First-principles data

Be2Y2MnO7 in P-42_1m
functional: PBE+U
magnetization M: 0.2 μ_B/atom

ZrVO4 in Pmc21, on the lattice of TiVO4
functional: r2SCAN meta-GGA
magnetization M: 0.2 μ_B/atom

Fe4Co3Pt in Cmmm
functional: GGA-PBEsol
magnetization M: 2.1 μ_B/atom

BaSrFeBiO6 in F-43m, at 8 GPa
functional: GGA-PBE
remark: not the ground state
magnetization M: 0.3 μ_B/atom